According to HSE06 ΔSCF on r2SCAN+rVV10 geometries, a C atom (in C2H6N; bonded to 3 H and N; one of 2 alike) of the adsorbed product of the step SiH(NMe2)3 → SiH(NMe2)2* + NMe2* on bare monoclinic HfO2(-111) (coverage 0.76 per nm²) (remark: its lab check passed, but had no case like this; the product may have lower forms) has a C 1s core-level binding energy (CLBE, from the surface's pre-adsorption vacuum level, aligned to one measured peak) of 290.04 eV.